Calculated properties

With rVV10, we obtain for MoTaS2Se2 (space group P-6m2) a density of 6.688 g/cm³, a mean distance to the nearest neighbour of 2.534 Å, a lattice constant a of 3.359 Å, a lattice constant c of 12.68 Å and a mean distance from the Ta site to its 6 nearest neighbours of 2.499 Å.
With HSE06, we obtain for tetragonal lanthanum rhodium germanide (LaRhGe) (space group No. 129) a volume of 22 Å³/atom.
Calculations on tetragonal RaAuOF (space group No. 129) with PET-MAD-S 1.6 (machine-learned potential) (remark: doubtful: it relaxed to a cell whose proportions differ from the given one's by over 8%) yield an elastic constant C11 of 138.7 GPa, an elastic constant C12 of 119.6 GPa, an elastic constant C13 of 40.95 GPa, an elastic constant C33 of 170.5 GPa and an elastic constant C44 of -5.28 GPa.
Calculations on orthorhombic TiGeO4 (space group No. 31) with HSE06+BSE yield a refractive index at 589 nm with excitons of 2.344.
With r2SCAN, we obtain for monoclinic sodium thallium cadmium sulfide (NaTlCdS2) (space group No. 12) a transverse speed of sound in a polycrystal of 1.545 km/s and an elastic Debye temperature of 173.3 K.
With r2SCAN, we obtain for tetragonal barium titanium nitride (BaTiN2) (space group No. 129) (remark: doubtful) a hole mass (harmonic mean over directions) of 0.848 m_e.
Calculations on SrCaNI (space group R3m) with r2SCAN yield a lowest optical phonon at the zone centre (negative if imaginary) of 71.45 cm⁻¹, a mean lattice thermal conductivity at 300 K of 3.002 W/(m K), a lattice thermal conductivity across the c axis at 300 K of 3.465 W/(m K), a lattice thermal conductivity along the c axis at 300 K of 2.075 W/(m K) and a mean lattice thermal conductivity at 300 K with a single isotope of each element of 3.007 W/(m K).
With r2SCAN, we obtain for tetragonal InTi3Ag2 intermetallic (space group No. 123) (remark: doubtful) a magnetic moment of 0.6 μB/atom.